Calculated properties

polar orthorhombic (space group No. 29) Hf0.5Zr0.5O2 co-substituted with Gd (6.25% of cation sites) and Ti (3.12% of cation sites) plus compensating O-site vacancies (1.56% of O sites), fully relaxed, single Zr15Hf14Gd2TiO63 SQS by r2SCAN+rVV10 (remark: not checked against measurements) -> average high-frequency dielectric constant ε∞ 4.89
tetragonal (P42/nmc) HfO2 with Lu on 6.25% of the cation sites and compensating vacancies on 1.56% of the O sites, clamped to the polar phase's (111) plane at -2% biaxial strain, in its own lowest orientation, one quasi-random Hf30Lu2O63 cell by PBEsol (remark: not checked against measurements; the tetragonal cell is distorted, and is tetragonal only on average) -> average high-frequency dielectric constant ε∞ 5.03